We ran r2SCAN + spin-orbit coupling on SrGeI4 (C2/m) and found that its VB spin splitting is 0.00 meV, its valence-band spin-splitting strength αv is 0.00 eV Å, its CB spin splitting is 0.00 meV and its conduction-band spin-splitting constant α is 0.00 eV Å.
We ran r2SCAN + spin-orbit coupling on K2PdBrCl3 (Amm2, No. 38) and found that its VB spin splitting is 0.00 meV and its CB spin splitting is 0.00 meV.
We ran r2SCAN + spin-orbit coupling on RbTl2Np3O12 (R-3m, No. 166) and found that its VB spin splitting is 0.00 meV, its valence-band spin-splitting strength αv is 0.00 eV Å, its CB spin splitting is 0.00 meV and its conduction-band spin-splitting constant α is 0.00 eV Å.
We ran r2SCAN + spin-orbit coupling on InSb2O4Br (P4/mmm) and found that its VB spin splitting is 0.00 meV, its valence-band spin-splitting strength αv is 0.00 eV Å, its CB spin splitting is 0.00 meV and its conduction-band spin-splitting constant α is 0.00 eV Å.
We ran r2SCAN + spin-orbit coupling on Lu2Ge2O7 (P-1) and found that its VB spin splitting is 0.00 meV, its valence-band spin-splitting strength αv is 0.00 eV Å, its CB spin splitting is 0.00 meV and its conduction-band spin-splitting constant α is 0.00 eV Å.
We ran r2SCAN + spin-orbit coupling on TlYS2 (R-3m, No. 166) and found that its VB spin splitting is 0.00 meV, its valence-band spin-splitting strength αv is 0.00 eV Å, its CB spin splitting is 0.00 meV and its conduction-band spin-splitting constant α is 0.00 eV Å.
When Cs3BeF5 (I4/mcm, No. 140) is calculated with r2SCAN + spin-orbit coupling, the VB spin splitting is 0.00 meV, the valence-band spin-splitting strength αv is 0.00 eV Å, the CB spin splitting is 0.00 meV and the conduction-band spin-splitting constant α is 0.00 eV Å.
We ran r2SCAN + spin-orbit coupling on Cs6AuCl5 (C2/m, No. 12) and found that its VB spin splitting is 0.00 meV, its valence-band spin-splitting strength αv is 0.00 eV Å, its CB spin splitting is 0.00 meV and its conduction-band spin-splitting constant α is 0.00 eV Å.